Computed values

Compound; System; Functional; Shortest adsorbate-to-substrate O–Ir bond distance [Å]; Intra-adsorbate O–C bond length [Å]; Intramolecular C–C bond length of the adsorbed species [Å]; Longest C–F bond in the adsorbed species [Å]
CF3C(O)O adsorbed on Ir(111) precovered with 5.8 O per nm²; 1.03 nm² cell; rev-vdW-DF2; 2.11; 1.26; 1.55; 1.35